formula, case, theory, remark, "log10 of the site-normalized net reaction rate in s⁻¹ at 150 °C, with competing channels neglected", "log10 of the site-normalized net reaction rate in s⁻¹ at 250 °C, with competing channels neglected", "log10 of the site-normalized net reaction rate in s⁻¹ at 350 °C, with competing channels neglected", "log10 of the site-normalized net reaction rate in s⁻¹ at 450 °C, with competing channels neglected"
(101)-oriented α-cristobalite SiO2 with single ≡Si–OH groups at a surface concentration of 4.9 nm⁻², "reaction BuSH → SBu* + H* (by S-H scission, opening one of the surface's Si-O bonds; BuSH = butanethiol), 1.63 nm² supercell, gas pressure 10 Pa", transition-state theory on ωB97M-V//r²SCAN+rVV10, "r2SCAN+rVV10 missed its lab check on sticking probabilities; the product can fall back, so it assumes a further step that takes 1 s; with estimated vibrations", -27.2, -24.8, -23.2, -22.0